DFT results

- amorphous InGaZnO4, O atom (bonded to 1 In, 1 Ga and 2 Zn; 2.86 Å from the defect) at an O vacancy with one H 2.3 Å away (charge +1; as H on metal; the missing O was bonded to 1 In, 1 Ga and 2 Zn; the metals nearest to the vacant site are Ga at 2.0 Å, Zn at 2.2 Å, Zn at 2.4 Å, In at 3.0 Å and Ga at 3.1 Å): r²SCAN (remark: not checked against measurements; a learned potential made the glass; without the cell's charged background, about 0.2 eV higher per unit of positive charge; with the core hole its sign may differ) O 1s BE shift (initial state only) vs. mean O BE of the defect-free film -0.34 eV, initial-state chemical shift of the O 1s XPS binding energy from the same atom's defect-free value -0.15 eV
- amorphous In-Ga-Zn-O (In:Ga:Zn = 1:3:6), O atom (bonded to 2 Ga and 1 Zn; 3.08 Å from the defect) (the lower in shift of 2 such) at an O vacancy (charge +2; the missing O was bonded to 1 Ga and 3 Zn; nearest metals Ga at 2.0 Å, Zn at 2.1 Å, Zn at 2.7 Å, Zn at 2.8 Å and Ga at 3.4 Å): r²SCAN (remark: not checked against measurements; a learned potential made the glass; without the cell's charged background, about 0.2 eV higher per unit of positive charge; with the core hole its sign may differ) O 1s BE shift (initial state only) vs. mean O BE of the defect-free film 0.15 eV, initial-state chemical shift of the O 1s XPS binding energy from the same atom's defect-free value -0.09 eV
- amorphous In-Ga-Zn-O (In:Ga:Zn = 2:3:1), O atom (of a hydroxyl; neighbours Zn at 1.97 Å (which has 4 O), In at 2.14 Å (5 O), In at 2.55 Å (6 O); H at 0.974 Å; 0.97 Å from the defect) at interstitial H (charge +1; as a hydroxyl; nearest metals Zn at 2.3 Å, Ga at 2.6 Å, In at 2.6 Å, In at 2.7 Å and Ga at 2.9 Å): r²SCAN (remark: not checked against measurements; a learned potential made the glass; without the cell's charged background, about 0.2 eV higher per unit of positive charge; with the core hole its sign may differ) O 1s BE shift (initial state only) vs. mean O BE of the defect-free film 1.06 eV, initial-state chemical shift of the O 1s XPS binding energy from the same atom's defect-free value 1.62 eV
- amorphous In-Ga-Zn oxide (In:Ga:Zn = 5:1:6), O atom (bonded to 2 In and 1 Zn; 3.39 Å from the defect) at interstitial H (charge -1; as a hydroxyl; nearest metals Zn at 2.3 Å, Zn at 2.6 Å, In at 2.7 Å, In at 2.9 Å and In at 2.9 Å): r²SCAN (remark: not checked against measurements; a learned potential made the glass; it may ionize in a larger cell; metals trap two of the electrons, and in HSE06 such forms are almost never as stable as charge +1; includes a lasting rearrangement of the glass; without the cell's charged background, about 0.2 eV higher per unit of positive charge; with the core hole its sign may differ) O 1s BE shift (initial state only) vs. mean O BE of the defect-free film -0.21 eV, initial-state chemical shift of the O 1s XPS binding energy from the same atom's defect-free value 0.20 eV